Calculated properties

According to ωB97X-D3(BJ), the NbH₃F₂···AlH₂F product complex formed by gas-phase ligand exchange between NbH₂F₃ and AlH₃ (singlet) has a Nb-F distance (bond that the reaction breaks) of 2.21 Å, a Nb-F Mayer bond order (bond that the reaction breaks) of 0.26, a Al-H distance (bond that the reaction breaks) of 4.44 Å, a Al-H Mayer bond order (bond that the reaction breaks) of 0.00, a Nb-H distance (bond that the reaction forms) of 1.71 Å and a Nb-H Mayer bond order (bond that the reaction forms) of 0.93.
At the ωB97X-D3(BJ) level, the transition state for the gas-phase protolysis reaction NbCl₂F₃ + HCl → NbCl₃F₂ + HF (singlet path) shows a Nb-F distance (breaking bond) of 2.09 Å, a Nb-F Mayer bond order (breaking bond) of 0.49, a H-Cl distance (breaking bond) of 1.51 Å, a H-Cl Mayer bond order (breaking bond) of 0.54, a Nb-Cl distance (forming bond) of 2.60 Å and a Nb-Cl Mayer bond order (forming bond) of 0.58.